- Cs4SiCN4 (space group C2/m, monoclinic): PET-MAD-S 1.6 (machine-learned potential) lowest optical phonon at the zone centre (negative if imaginary) 38.23 cm⁻¹
- HgZn3STe3 (space group P3m1, trigonal), biaxially strained by +1.6% in the (10-10) plane: r2SCAN meta-GGA lowest optical phonon at the zone centre (negative if imaginary) 23.22 cm⁻¹
- HfNb3P4 (space group Pm-3m, cubic): PET-OMAD-S (machine-learned potential) lowest optical phonon at the zone centre (negative if imaginary) -175.1 cm⁻¹
- SnSiP2 (space group I-42d): vdW-DF lowest optical phonon at the zone centre (negative if imaginary) 63.41 cm⁻¹
- RuSn (space group P6_3/mmc, hexagonal): PET-OMat-S (machine-learned potential) lowest optical phonon at the zone centre (negative if imaginary) 124.4 cm⁻¹
- Ga2B3P5 (space group Imm2, orthorhombic): PET-OMAD-S (machine-learned potential) lowest optical phonon at the zone centre (negative if imaginary) 88.62 cm⁻¹, mean lattice thermal conductivity at 300 K 46.86 W/(m K), mean lattice thermal conductivity at 300 K with a single isotope of each element 49.75 W/(m K)
- TiAl3-type Pd3In, biaxially strained by +2% in the (110) plane: DFT (PBEsol) lowest optical phonon at the zone centre (negative if imaginary) 129.8 cm⁻¹
- SrCu3 (space group R-3m): DFT (PBEsol) lowest optical phonon at the zone centre (negative if imaginary) 67.81 cm⁻¹, resistivity from phonons at 300 K (in the basal plane) 7.340 μΩ cm, resistivity from phonons at 300 K (along c) 38.10 μΩ cm, electron-phonon coupling constant λ 0.275, electrons' mean free path at 300 K 14.10 nm